Simulation summary

Task: estimate the GGA-PBE result for a (11-20)-oriented InGaAsSb surface in R3m, rhombohedral (6.6 Å thick film).
Answer: calculated direct band gap 0.481 eV

Task: estimate the HSE06@PBE result for a (100) slab of YAP (yttrium orthoaluminate) (5.3 Å thick film).
Answer: calculated direct band gap 4.854 eV

Task: estimate the HSE06@PBE result for a (100)-oriented ordered Ga<sub>0.2</sub>Al<sub>0.8</sub>P surface in Imm2, orthorhombic (3.9 Å thick film).
Answer: calculated direct band gap 2.980 eV

Q: What does r²SCAN give for the (111) surface of C in Fd-3m (6.2 Å film, hydrogen-capped)?
A: The calculated direct band gap is 3.340 eV.
In the lab, bulk C (diamond, Fd-3m) shows a smallest direct gap of 7.2 eV (298 K).